| Compound | Space group | Case | Functional | Remark | Result | experimental value |
|---|---|---|---|---|---|---|
| Ge3N4 | P31c | - | HSE06 | - | calculated min. direct gap 3.854 eV | - |
| 1T-Te2Zr | P-3m1 | under uniaxial strain of +3% in the [11-20] direction, other dimensions fixed | HSEsol | - | calculated energy band gap 0.00 eV | - |
| Ti2V2CN3 | Imm2 | - | r2SCAN | - | density of states within about 0.2 eV of the Fermi energy 0.573 states/eV per atom | - |
| Zn2GeO4 | I-42m | - | PBEsol+D3(BJ) | - | calculated min. direct gap 2.108 eV | Zn2GeO4 (R-3): band gap 4.68 eV |
| rhombohedral Al3GaSc2 | R-3m | - | r2SCAN | - | lowest Γ-point phonon frequency excluding acoustic modes (imaginary reported as negative) 121.2 cm-1 | - |
| TaNb4Mo | Cmmm | - | r2SCAN | - | average distance from Ta to its 8 nearest neighbors 2.842 angstrom | - |
| tetragonal FeSe2Zn | P-4m2 | - | r2SCAN+rVV10 | not the ground state | enthalpy of formation -0.37 eV atom⁻¹ | - |
| cubic CsIrO6Rb2 | Fm-3m | - | evGW0@PBEsol | - | strong-absorption edge at α = 10 × 10⁴ cm⁻¹ 3.207 eV; R(589 nm) 17.30 %; refractive index at 589 nm 2.424; extinction coefficient k at 589 nm 0.000; refractive index at 193 nm 1.454; extinction coefficient k at 193 nm 0.004 | - |